crystal & space group & theory & plasma frequency [eV] & rms Fermi velocity [×10⁵ m/s] & resistivity times mean free path [×10⁻¹⁶ Ω m²] & lowest plasma frequency [eV] & highest plasma frequency [eV] & resistivity times mean free path along best axis [×10⁻¹⁶ Ω m²] \\
\hline
FeSmB$_4$ & Pbam, no. 55 & r2SCAN & 2.20 & 2.95 & 32.1 & 1.92 & 2.61 & 21.3 \\
La2CoSb4 & P-4m2 & r2SCAN+rVV10 & 3.63 & 5.78 & 24.2 & 0.92 & 4.40 & 16.6 \\
V5WCr6 & Cmmm & r2SCAN & 5.63 & 4.35 & 7.48 & 5.34 & 6.10 & 6.34 \\
Au$_4$Pd$_7$Zr & P$\bar{1}$, no. 2 & r2SCAN & 4.31 & 5.66 & 16.3 & 3.56 & 5.01 & 12.5 \\